formula; functional; remark; result
P-3m1 Mg3Sb2(10-11) on I4/mcm TlInSe2(100); r2SCAN+rVV10; -; "W_sep 0.409 J m-2; shortest interatomic distance across the interface 2.65 Å; interfacial dipole shift -0.733 eV"
film of hexagonal BN (0001) on BaAgSb (0001); r2SCAN+rVV10; -; "W_sep 0.343 J m-2; shortest interatomic distance across the interface 3.11 Å; interfacial dipole shift 0.111 eV"
Fm-3m NdSe(100) on Fm-3m TiN(100); r2SCAN+rVV10; -; "W_sep 1.25 J m-2; shortest interatomic distance across the interface 2.56 Å; contact potential difference -0.185 eV"
Fm-3m LiCl(100) on Pm-3m BaSnO3(100); r2SCAN+rVV10; -; "W_sep 0.811 J m-2; shortest interatomic distance across the interface 1.98 Å; interfacial dipole shift 0.697 eV"
film of TiGa3 (001) on α-W (110); r2SCAN+rVV10; -; "W_sep 4.94 J m-2; shortest interatomic distance across the interface 2.59 Å; contact potential difference -0.642 eV"
film of ZnP2 (001) on Sb2S3 (100); r2SCAN+rVV10; -; "W_sep 0.303 J m-2; shortest interatomic distance across the interface 2.11 Å; interfacial dipole shift -0.00737 eV"
film of ScRh3 (111) on TiO2 (101) [P42/mnm]; r2SCAN+rVV10; this method failed a lab check: work of separation; W_sep 2.13 J m-2
film of NaCl (100) on BaO (100); r2SCAN+rVV10; -; "W_sep 0.564 J m-2; shortest interatomic distance across the interface 2.79 Å; interfacial dipole shift 1.41 eV"
film of TaSb2 (20-1) on Au (100), coincidence cell 2; r2SCAN+rVV10; -; "W_sep 1.81 J m-2; shortest interatomic distance across the interface 2.60 Å; contact potential difference -0.167 eV"
I4/mcm Mo5Ge3(101) on P42/mnm MoO2(101); r2SCAN+rVV10; -; "W_sep 2.95 J m-2; shortest interatomic distance across the interface 1.98 Å"
F-43m AlAs(110) on Pnma SrHfO3(001); r2SCAN+rVV10; -; "W_sep 1.87 J m-2; shortest interatomic distance across the interface 1.78 Å; interfacial dipole shift 2.08 eV"
film of InN (11-20) on rhombohedral BaTiO3 (11-20); r2SCAN+rVV10; -; "W_sep 1.30 J m-2; shortest interatomic distance across the interface 2.09 Å; interfacial dipole shift 0.524 eV"
film of Tm (0001) on Ca (111); r2SCAN+rVV10; -; "W_sep 1.64 J m-2; shortest interatomic distance across the interface 3.37 Å; contact potential difference 0.411 eV"
film of Nb3B2 (100) on tetragonal YSi2 (001); r2SCAN+rVV10; -; "W_sep 4.00 J m-2; shortest interatomic distance across the interface 2.01 Å; contact potential difference -1.04 eV"
film of AlGaN2 (100) [wurtzite (11-20)] on AlP (110); r2SCAN+rVV10; -; "W_sep 1.62 J m-2; shortest interatomic distance across the interface 1.79 Å; interfacial dipole shift -0.730 eV"
I4/mmm Na3PaF8(001) on C2/c BiVO4(010); r2SCAN+rVV10; -; "W_sep 0.364 J m-2; shortest interatomic distance across the interface 2.39 Å; interfacial dipole shift -0.566 eV"
film of Ca3WO6 (010) on trigonal Si3N4 (10-10); r2SCAN+rVV10; -; "W_sep 3.42 J m-2; shortest interatomic distance across the interface 1.63 Å; interfacial dipole shift -3.26 eV"
Cmcm Fe3Al2Si4(010) on Immm Ti3B4(001); r2SCAN+rVV10; -; "W_sep 3.03 J m-2; shortest interatomic distance across the interface 2.03 Å; contact potential difference 0.198 eV"
film of Ti (10-11) on TiIr3 (111); r2SCAN+rVV10; -; "W_sep 5.64 J m-2; shortest interatomic distance across the interface 2.41 Å; contact potential difference -0.916 eV"
film of TiSe (10-10) on TbMg (100); r2SCAN+rVV10; -; "W_sep 1.86 J m-2; shortest interatomic distance across the interface 2.70 Å; contact potential difference 1.04 eV"
film of Au (111) on Na2S (111); r2SCAN+rVV10; this method failed a lab check: work of separation; W_sep 0.594 J m-2
P63/m Nb3Te4(10-10) on R-3c LaAlO3(10-14); r2SCAN+rVV10; this method failed a lab check: work of separation; W_sep 1.40 J m-2
Fm-3m Au(100) on Immm K2PtS2(011), fit 2; r2SCAN+rVV10; this method failed a lab check: work of separation; W_sep 0.748 J m-2
film of CaTiO3 (010) on Bi2TeO6 (010); r2SCAN+rVV10; -; "W_sep 1.82 J m-2; shortest interatomic distance across the interface 2.31 Å; interfacial dipole shift -3.02 eV"